1. trisilylamine adsorbed on hydroxylated α-Al2O3(0001), with 15.3 bridging OH per nm², coverage 0.73 per nm², intact: r2SCAN+rVV10 closest H···N hydrogen-bonding contact, surface O-H as donor 2.17 Å, maximum adsorption-induced Si–N bond length change 0.018 Å
2. CoCp(CO)2 adsorbed on amorphous InGaZnO4 with 6.9 OH per nm², molecular adsorption, coverage 0.86 nm⁻²: r2SCAN+rVV10 (remark: one small patch, and a learned potential made the glass; the surface is metastable, as it has a lower form) minimum H-bond length, surface O-H···O (H···acceptor distance) 2.07 Å, maximum adsorption-induced Co–C bond length change 0.048 Å, largest-magnitude change in C-C bond length on adsorption (signed) 0.034 Å
3. SiHCl3 adsorbed on amorphous SiO2 with 4.1 OH per nm², coverage 0.69 per nm², intact: r2SCAN+rVV10 (remark: one small patch, and a learned potential made the glass; the surface is metastable, as it has a lower form) closest H···Cl hydrogen-bonding contact, surface O-H as donor 2.56 Å, maximum adsorption-induced Si–Cl bond length change 0.027 Å, maximum adsorption-induced Si–H bond length change -0.004 Å
4. SiMe3(OMe) adsorbed on β-Si3N4(0001) with 6.0 NH2 and 6.0 NH per nm², coverage 0.67 per nm², intact: r2SCAN+rVV10 closest H···O hydrogen-bonding contact, surface N-H as donor 2.21 Å, maximum adsorption-induced Si–O bond length change 0.014 Å
5. aniline adsorbed on Si0.5Ge0.5(100), with OH on each dimer's Si and H on its Ge, on alternate sides of the row, coverage 0.82 per nm², intact: r2SCAN+rVV10 (remark: one random arrangement of the alloy) closest H···N hydrogen-bonding contact, surface O-H as donor 1.97 Å, maximum adsorption-induced C–N bond length change 0.022 Å
6. HBr on O-terminated TiN(111), with 1 ML O in the next-layer N sites and 1/3 of the O atoms capped by H, molecular adsorption, coverage 1.08 nm⁻²: r2SCAN+rVV10 (remark: an idealized termination; at best metastable, as a reacted form is lower in r2SCAN+rVV10) closest H···Br hydrogen-bonding contact, surface O-H as donor 2.72 Å, maximum adsorption-induced Br–H bond length change 0.007 Å
7. H2O2 on the 2×1 Si(100) surface, each dimer half OH- and half H-terminated, with the OH ends all on one side of the row, molecular adsorption, coverage 0.85 nm⁻²: r2SCAN+rVV10 (remark: at best metastable, as a reacted form is lower in r2SCAN+rVV10) shortest O-H···O hydrogen bond length, from the adsorbate's H to the acceptor 1.69 Å, maximum adsorption-induced O–H bond length change 0.024 Å, largest-magnitude change in O-O bond length on adsorption (signed) 0.003 Å
8. tricarbonyl(1,3-cyclohexadiene)ruthenium adsorbed on 4H-SiC(0001), with one OH on each top Si atom, molecular adsorption, coverage 1.02 nm⁻²: r2SCAN+rVV10 (remark: an idealized termination) minimum H-bond length, surface O-H···O (H···acceptor distance) 2.30 Å
9. H2Se on the hydroxylated (001) facet of anatase-phase TiO2 carrying 4.7 terminal OH groups per nm², molecular adsorption, coverage 0.78 nm⁻²: r2SCAN+rVV10 (remark: the real surface's reconstruction is left out) closest H···Se hydrogen-bonding contact, surface O-H as donor 2.31 Å, maximum adsorption-induced Se–H bond length change 0.005 Å
10. H2O adsorbed on GaAs(100)-(2×2), ending in As-S pairs, molecular adsorption, coverage 0.78 nm⁻²: r2SCAN+rVV10 closest H···S hydrogen-bonding contact, adsorbate O-H as donor 2.46 Å, maximum adsorption-induced O–H bond length change 0.008 Å
11. NH3 on hydroxylated rutile SnO2(110) (4.7 terminal OH, 4.7 bridging OH per nm²), molecular adsorption, coverage 0.78 nm⁻²: r2SCAN+rVV10 (remark: at best metastable, as a reacted form is lower in r2SCAN+rVV10) closest H···N hydrogen-bonding contact, surface O-H as donor 1.70 Å, maximum adsorption-induced N–H bond length change 0.005 Å
12. atomic Cl adsorbed on hydroxylated MgO(111), with 13.1 bridging OH per nm², areal density of adsorbates: 1.09 nm⁻²: r2SCAN+rVV10 (remark: the gap nearly closes, so it's sensitive to the cell and method) closest H···Cl hydrogen-bonding contact, surface O-H as donor 2.25 Å
13. SiMe3Cl adsorbed on amorphous Si2N2O with 1.7 NH2, 3.4 OH and 3.4 NH per nm², molecular adsorption, coverage 0.85 nm⁻²: r2SCAN+rVV10 (remark: one small patch, and a learned potential made the glass; the surface is metastable, as it has a lower form) closest H···Cl hydrogen-bonding contact, surface O-H as donor 2.47 Å, maximum adsorption-induced Si–Cl bond length change 0.031 Å
14. HCl on a suspended single layer of WSe2, molecular adsorption, coverage 0.66 nm⁻²: r2SCAN+rVV10 closest H···Se hydrogen-bonding contact, adsorbate Cl-H as donor 2.56 Å, maximum adsorption-induced Cl–H bond length change 0.011 Å